Calculated properties

When the dissociation C3H7NO2 ⇌ C3H6NO2⁻ + H⁺ in water (ligand, in any protonation state: β-alaninate) is calculated with LC-ωPBE-D3(BJ)/SMD//B3LYP-D4 with no outer waters and a literature proton hydration energy (remark: the same calculation in ωB97M-V/SMD missed its lab check; the method's mean absolute error on like measurements is 3.8 log units), the pKa (25 °C) is 13.6.

We ran DFT (r2SCAN) on a junction of two fcc Cu(001) electrodes with 7 F atoms per nm² between them (listed from the bottom up, close-packed rows parallel) (remark: an idealized interface) and found that its Bader charge per area on the F (positive = electron loss) is -5.1 e/nm².

We ran ωB97M-V//ωB97X-D3(BJ) on the gas-phase reaction Si(CH3)2(N(CH3)2)2 + cyclo[CH2SiH2CH2SiH2] → Si(CH3)2(N(CH3)2)(CH2SiH2CH2SiH2N(CH3)2) (second reactant: a molecular model of a carbosilane ring of two Si; surface modeled: a low-k organosilicate) and found that its quantum tunnelling correction factor at 100 °C from the Eckart model for the highest transition state is 1, its quantum tunnelling correction factor at 200 °C from the Eckart model for the highest transition state is 1, its quantum tunnelling correction factor at 300 °C from the Eckart model for the highest transition state is 1 and its quantum tunnelling correction factor at 400 °C from the Eckart model for the highest transition state is 1.

We ran RPBE//rev-vdW-DF2 on Al(C2H5)2Cl(a) → Al(C2H5)Cl(a) + C2H5(a) at the Al-terminated RuAl(100) surface (remark: this method puts whole depositions too far uphill) and found that its reaction energy at infinite separation of the adsorbed species is 0.11 eV.

When an O atom (bonded to 3 In and 1 Zn; 2.73 Å from the defect) at an O vacancy (charge 0; the missing O was bonded to 3 In and 1 Ga; nearest metals Ga at 1.4 Å, In at 1.8 Å, In at 2.3 Å, In at 2.9 Å and Ga at 3.7 Å) in amorphous mixed oxide of indium, gallium and zinc in the atomic proportions 3:2:1 is calculated with LAK on r²SCAN geometries (remark: such values missed their lab check; a learned potential made the glass; the structure isn't a minimum in HSE06), the ¹⁷O quadrupole coupling constant (C_Q) is 3.70 MHz.

When a free-standing (100) film of 4 cation layers cut from body-centred tetragonal (P42/mnm) ZnO (indexed on a 5.5 × 5.5 × 3.3 Å cell, bare) is calculated with one-shot HSE06 on r²SCAN+rVV10 orbitals and geometries (remark: not checked against measurements; the k-mesh can miss a band edge), the electron affinity from the bulk CBM, averaged over both surfaces is 4.54 eV.

When C bound to a monovacancy in Ti in P6_3/mmc, #194 (vacancies in equilibrium, under 1 bar each of CH4 and H2, if no compound forms) is calculated with r²SCAN+rVV10 on rescaled r²SCAN geometries (remark: not checked against measurements; a site further from the vacancy may bind it more; beyond the dilute limit, so only a formal value), the log₁₀ solubility of C (C/host atomic ratio) at 800 °C is 0.0.

We ran CCSD(T)//ωB97X-D3(BJ) on the gas-phase dissociation Mg(NHMe)2 → Mg(NHMe) + NHMe (remark: not checked against measurements) and found that its BDE at 0 K is 3.24 eV.

We ran a collision-limit estimate on r²SCAN-D4//PBE0-D3(BJ) with Lindemann falloff on the gas-phase reaction CH3CH(CH3)CH2CH(CH3)CH3 → CH3CH(CH3)CH2CHCH3 + CH3 (remark: not checked against measurements) and found that its log k upper limit (base 10, k in s⁻¹) at 300 °C and 100 Pa N2 is -9.5.

We ran transition-state theory on rev-vdW-DF2//r²SCAN+rVV10 on the reaction Mo(CO)6 → Mo(CO)5* + CO* at a full inhibitor layer of 2,2,6,6-tetramethyl-3,5-heptanedione (enol) (bound by Hthd → C11H19O2* + ½ H2; 1.3 per nm²) on bare Mo(110) (1.54 nm² cell, gas at 10 Pa) (remark: not checked against measurements; from a constrained structure, not a true saddle; the rate leaves out the wait in a deeper state, so may be far too fast; the top may be a constrained point on the way into the layer; with estimated vibrations) and found that its Arrhenius Ea of the reaction from the adsorbed state at 250 °C is 0.21 eV, its log k (base 10, k in s⁻¹) for the surface reaction from the adsorbed state at 250 °C is 11.4, its log10 of the reverse rate constant in s⁻¹ at 250 °C is -23.9 and its log10 of the probability of reaction per gas-surface collision at 250 °C is -4.1.

When HfCl4 adsorbed on a full inhibitor layer of 1,2,4-triazole (bound by triazole → C2H3N3*; 2.7 per nm²), less one molecule per cell, on pristine W(110) (1.48 nm² cell) is calculated with rev-vdW-DF2//r²SCAN+rVV10 (remark: not checked against measurements), the non-dissociative adsorption energy (negative if bound) is -3.04 eV.

When gaseous Pd(acac)⁻ (singlet, anion of: (acetylacetonato)palladium) is calculated with ωB97M-V//ωB97X-D3(BJ), the electronic energy difference (triplet minus singlet) is 0.46 eV.

We ran DFT (LDA) on Sc-substituted wurtzite AlN (16.7% cation-site substitution) ((0001) film at 0% biaxial strain, one quasi-random Al40Sc8N48 cell, single domain) (remark: not checked against measurements) and found that its stiffness tensor element c11 is 346 GPa, its stiffness tensor element c12 is 152 GPa, its stiffness tensor element c13 is 131 GPa, its stiffness tensor element c33 is 269 GPa and its stiffness tensor element c44 is 106 GPa.

When surface-bound MoOI2 on silicon-terminated Mo5Si3(110) is calculated with rev-vdW-DF2 (remark: this method missed its lab check), the Ead (negative = bound) is -4.87 eV and the E_form using solid Mo and HI, H2O and H2 gases as references is -3.92 eV.

When the Au_i defect in 4H-SiC in P6_3mc, #186 (net spin 0 μB at charge +1 and 1 μB at charge 0, in a metastable form at charge +1) is calculated with DFT (r2SCAN) (remark: one charge is never the lowest (negative U); such energies were too low in their lab check), the Eem^vert (e⁻ capture, initial q = +1) is 0.40 eV, the vertical optical transition energy for electron ionization at q = 0 is 1.71 eV, the vertical luminescence energy for valence-band hole capture, initial defect charge 0 is 0.90 eV and the vertical photoionisation energy for hole release from charge state +1 is 2.21 eV.

When the Si_i defect in GaN (charge +4, no free-carrier scattering, 1e20 defects/cm³, averaged over directions) is calculated with PBEsol (partly with r²SCAN force constants) + T-matrix and Boltzmann transport (remark: the same calculation in r2SCAN missed its lab check on dopants that give free carriers; the defect's scattering is probably a little low), the relative reduction in κph (300 K) is 65 % and the defect-induced thermal resistivity at 300 K is 8.3 m K/kW.

We ran unimolecular rate theory on ωB97M-V//PBE0-D3(BJ) on gaseous cyclo[C(CCH2)CHCHCHCH] (10 Pa in 100 Pa of N2) (remark: this method missed its lab check on main-group rates; faster routes may be missing) and found that its log10 of the upper limit to the total single-step unimolecular decomposition rate in s⁻¹ at 100 °C is -31.1, its log10 of the upper limit to the total single-step unimolecular decomposition rate in s⁻¹ at 200 °C is -20.9, its log10 of the upper limit to the total single-step unimolecular decomposition rate in s⁻¹ at 300 °C is -14.3, its log10 of the upper limit to the total single-step unimolecular decomposition rate in s⁻¹ at 400 °C is -9.6 and its lower-limit temperature for total one-step unimolecular decomposition at 0.01 s⁻¹ is 660 °C.

When a Ga atom (bonded to 4 O; 2.57 Å from the defect) at an O vacancy (charge +2; the missing O was bonded to 2 In and 2 Ga; nearest metals In at 2.2 Å, In at 2.5 Å, Ga at 2.5 Å, Ga at 2.6 Å and In at 3.0 Å) in amorphous In-Ga-Zn oxide (In:Ga:Zn = 2:1:1) is calculated with LAK on r²SCAN geometries (remark: such values missed their lab check; a learned potential made the glass; includes a lasting rearrangement of the glass), the C_Q (e²qQ/h) of ⁷¹Ga is 23.0 MHz.

We ran hybrid DFT (HSE06) on an O dangling bond (backed by one Ge) near the interface of GeO2 on Ge(001) (5.0 Å into the amorphous GeO2 from interface 2) (remark: one site in one model; this method missed its lab check) and found that its a_iso (17O, atom with the most spin, q = 0) is -34.7 MHz.

When the electrode reaction [Ru(SO4)(H2O)5]⁺ + e⁻ = [Ru(SO4)(H2O)5] in aqueous solution (ligand, in any protonation state: sulfate) is calculated with LC-ωPBE-D3(BJ)/SMD//B3LYP-D4 with no outer waters and a literature proton hydration energy (remark: the same calculation in ωB97M-V/SMD missed its lab check; the method's mean absolute error on like measurements is 0.44 V; a structure keeps a stray imaginary mode), the standard-state reduction potential referenced to SHE is 0.31 V.

When the reaction Me* + H* → CH4 (ligand's removal by adsorbed hydrogen; following CH4 → Me* + H*) on bare Ru(0001) surface (1.01 nm² cell) is calculated with r²SCAN+rVV10 (remark: not checked against measurements), the activation energy barrier (Ea) is 1.18 eV and the reverse activation barrier measured from the adsorbed final state is 0.64 eV.

When Hf(NO3)4 adsorbed on a full inhibitor layer of (dimethylamino)trimethylsilane (bound by SiMe3(NMe2) + H* → SiC3H9* + C2H7N; 2.8 per nm²), less one molecule per cell, on amorphous SiO2 with 4.1 OH/nm² (1.45 nm² cell) is calculated with optB88-vdW//r²SCAN+rVV10 (remark: not checked against measurements; one patch of a glass that a learned potential made; the slab has a lower form), the non-dissociative adsorption energy (negative if bound) is -1.15 eV.

When an Ir(111) substrate with a pseudomorphic Ag coating (2 monolayers) is calculated with r²SCAN+rVV10, the work function is 4.78 eV, the d_min between first-ML atoms and substrate Ir is 2.87 Å, the average Bader charge of the first-layer atoms is 0.08 e, the unsigned Hirshfeld spin moment per atom in the outermost layer is 0.00 Bohr magnetons and the d-band center of the top layer relative to the Fermi level is -4.59 eV.

We ran r²SCAN + T-matrix and Boltzmann transport on the Nb_Mg defect in MgO (neutral, 3 unpaired electrons, 1e20 defects/cm³) (remark: this method missed its lab check; leaves out scattering by the defect's spin or reorientation) and found that its average defect scattering rate of 2 THz phonons from mass contrast alone is 1.0 ns⁻¹, its average defect scattering rate of 3 THz phonons from mass contrast alone is 9.5 ns⁻¹, its average defect scattering rate of 4 THz phonons from mass contrast alone is 100 ns⁻¹, its average defect scattering rate of 6 THz phonons from mass contrast alone is 100 ns⁻¹, its average defect scattering rate of 8 THz phonons from mass contrast alone is 31 ns⁻¹ and its average defect scattering rate of 12 THz phonons from mass contrast alone is 20 ns⁻¹.